Calculated properties

Pd16CdSi15 [Cm]; DFT (r2SCAN); calculated density 7.76 g/cc; energy relative to competing phases 10 meV/atom; E_coh 4.77 eV atom⁻¹; electronic density of states at the Fermi level N(E_F) 0.23 per eV per atom
HfTa2N [P4/nmm]; DFT (PBEsol); calculated bandgap 0.00 eV
Ta2BeB [P2_1/m]; DFT (r2SCAN); magnetization M 0.00 Bohr magnetons per atom
beta-MgMoO4, V(Mo)[0] defect, Mo-rich chemical potentials; DFT (r2SCAN); formation energy E_f 11.77 eV
Sb3AsS6 [Pmc21], Ta on Sb's site; the study of a defect (r2SCAN+rVV10, against HSE06's band edges); E_f(defect) at E_F = (E_V + E_C)/2 for the most favorable chemical potentials 0.26 eV
CrBr2Cl [C2/m]; r2SCAN+rVV10; shear modulus μ 12 GPa; modulus of elasticity in tension 31 GPa
Sr2Mg13Zn4 [C2/m]; r2SCAN+rVV10; bulk modulus B 40 GPa
HfPdAu2 [Pmmn], (021) surface plane; DFT (r2SCAN); surface energy σ 1.40 J/m^2
ZnIn2SiN4 [I-42m], (101) surface plane; DFT (r2SCAN); surface energy σ 1.99 J/m^2
MgAu2In2 [Pmmn]; DFT (r2SCAN); magnetization M 0.00 Bohr magnetons per atom
Zn3ScGaO6 [R3m]; HSE06 with spin-orbit coupling where it matters, at 300 K; conduction-band DOS effective mass from HSE06 0.35 m_e
Ag16CdBe7Si8Te32 [I-4]; HSEsol; volume 27.5 Å³/atom
Mg31ZrC48 [Cm]; hybrid DFT (HSE06); calculated bandgap 0.76 eV
Ni10SnP3 [P-3m1]; DFT (r2SCAN); heat of formation -0.42 eV atom⁻¹
PbO2 [Pnma]; DFT (r2SCAN); magnetization M 0.00 Bohr magnetons per atom
Ca2Pd3Cu [R-3m], (10-17) surface plane; r2SCAN+rVV10; workfunction 3.27 eV
HfZn3 [P6_3/mmc], (10-10) surface plane; RPBE; hydrogen adsorption energy calculated with the RPBE functional -0.17 eV
Ba4Nb2O9 [P321]; hybrid DFT (HSE06); calculated min. direct gap 5.25 eV; calculated electronic band gap E_g with SOC included 5.18 eV
SrTiN2 [P4/nmm]; r2SCANh; volume 14.4 Å³/atom
BaSrNi [C2/m]; DFT (r2SCAN); calculated density 3.82 g/cc; energy relative to competing phases 30 meV/atom; E_coh 2.83 eV atom⁻¹; electronic density of states at the Fermi level N(E_F) 0.68 per eV per atom
La2NiPtO6 [P2_1/c]; DFT (r2SCAN); calculated density 8.38 g/cc; energy relative to competing phases -18 meV/atom; E_coh 5.91 eV atom⁻¹
TaBeZn [Imma]; DFT (r2SCAN); magnetization M 0.00 Bohr magnetons per atom
half-Heusler LiZnAs [F-43m]; hybrid DFT (HSE06); heat of formation -0.62 eV atom⁻¹
hexagonal GeO2, V(O)[0] defect; DFT (r2SCAN); change in net magnetic moment per vacancy 0.00 Bohr magnetons
V2FeSi [Ama2]; DFT (r2SCAN); largest atomic magnetic moment 1.73 Bohr magnetons; μ_0M 0.00 T; spin polarization ratio at the Fermi energy (absolute value) 0.00 %; magnetic energy difference ΔE = E_other − E_FM (lowest-energy other order) -20 meV per magnetic atom
Ca3MoO6 [R-3]; an optimally tuned hybrid (PBE-based, with a spin-orbit correction); excess of the minimum direct energy gap over E_g as predicted by the optimally tuned hybrid 0.00 eV
InAlBiAs [I2_12_12_1]; DFT (r2SCAN); magnetization M 0.00 Bohr magnetons per atom
Mg4AuTi5O16 [P1]; DFT (r2SCAN); bulk modulus B 126 GPa
Ca5Si3 [I4/mcm], face: (0 0 1), rich: Ca; DFT (r2SCAN); surface formation energy of the most stable termination of the (001) facet at the upper limit of the calcium chemical potential 0.67 J/m^2; (001) work function (most stable termination, Ca-rich limit) 3.11 eV
Sr2La2O5 [Cmce]; hybrid DFT (HSE06); calculated min. direct gap 4.95 eV; calculated density 6.20 g/cc; energy relative to competing phases 84 meV/atom
Pt2Sn3 [P63/mmc]; r2SCAN+rVV10; calculated density 11.63 g/cc; energy relative to competing phases -8 meV/atom; E_coh 5.05 eV atom⁻¹; electronic density of states at the Fermi level N(E_F) 0.29 per eV per atom
Li2Pd3Sn2 [R3m], (0001) surface; RPBE; oxygen adsorption energy calculated with the RPBE functional -0.08 eV; adsorption energy of OH calculated with the RPBE functional -0.98 eV; difference in adsorption energy (O minus OH) calculated with the RPBE functional 0.90 eV